Simulation summary

Within r2SCAN+rVV10, an indium dopant on a palladium site in AlGa4Pd (I4/mcm, No. 140) (1 in 4) (remark: doubtful) is found to have an average DOS within approximately ±0.4 eV of the Fermi level of 0.270 states/eV per atom.
Within PBEsol, a neutral Ge vacancy (site 1 of 3) in Sn3Ge5 (Pmm2) (32-atom cell) is found to have an average DOS within approximately ±0.4 eV of the Fermi level of 0.270 states/eV per atom.
Within r2SCAN+rVV10, Ir3Cr (Pm-3m, No. 221) is found to have an average DOS within approximately ±0.4 eV of the Fermi level of 0.684 states/eV per atom, a spin polarization around the Fermi energy of 36.56 % and a largest single-site spin moment (m_max) of 2.390 μ_B.
Within PBEsol, a neutral vacancy on the tellurium sublattice (site 2 of 3) in Sc5Te8 (C2/m, No. 12) (26-atom cell) is found to have an average DOS within approximately ±0.4 eV of the Fermi level of 0.137 states/eV per atom.
La6GeP2Te3 (P-1, No. 2) was studied in SG4, where its average DOS within approximately ±0.4 eV of the Fermi level equals 0.389 states/eV per atom.
A nickel dopant on a niobium site in 1T-NbS2 (P-3m1, No. 164) (1 in 9) was studied in vdW-DF-C09, where its average DOS within approximately ±0.4 eV of the Fermi level equals 0.510 states/eV per atom.
P substituting for C (site 2 of 2) in TiNbC (R3m) (1 in 8) was studied in r²SCAN, where its average DOS within approximately ±0.4 eV of the Fermi level equals 0.600 states/eV per atom.
A lanthanum dopant on an yttrium site in Al6Y (P4/nbm, No. 125) (1 in 4) was studied in MGGAC, where its average DOS within approximately ±0.4 eV of the Fermi level equals 0.226 states/eV per atom.
A niobium dopant on a vanadium site (site 2 of 2) in Mo8V3 (C2/m, No. 12) (1 in 9) was studied in HISS, where its average DOS within approximately ±0.4 eV of the Fermi level equals 0.409 states/eV per atom.
Be substituting for In (3-fold site) in In3Se4 (R-3m) (1 in 12) was studied in rVV10, where its average DOS within approximately ±0.4 eV of the Fermi level equals 0.195 states/eV per atom.
Pt substituting for Pd in TaPdCu4 (F-43m) (1 in 4) was studied in HSE06, where its average DOS within approximately ±0.4 eV of the Fermi level equals 0.352 states/eV per atom.
A copper dopant on a nickel site in NiRuSrSi2 (I-4m2, No. 119) (1 in 5) was studied in HSE06, where its average DOS within approximately ±0.4 eV of the Fermi level equals 0.295 states/eV per atom.
A neutral ruthenium antisite on the silicon site in Ru3Sc4Si (P4/mmm, No. 123) (32-atom cell) was studied in r2SCAN+D3(BJ)-ATM, where its average DOS within approximately ±0.4 eV of the Fermi level equals 0.537 states/eV per atom.
Within vdW-DF-C09, a neutral tantalum antisite on the tungsten site in WTa3 (R-3m, No. 166) (32-atom cell) is found to have an average DOS within approximately ±0.4 eV of the Fermi level of 1.074 states/eV per atom.
Cu2ScCaGe2 (P-3m1, No. 164) was studied in BEEF-vdW, where its average DOS within approximately ±0.4 eV of the Fermi level equals 0.374 states/eV per atom.
Within HISS, SnZn4La2Ge3 (C222, No. 21) is found to have an average DOS within approximately ±0.4 eV of the Fermi level of 0.289 states/eV per atom.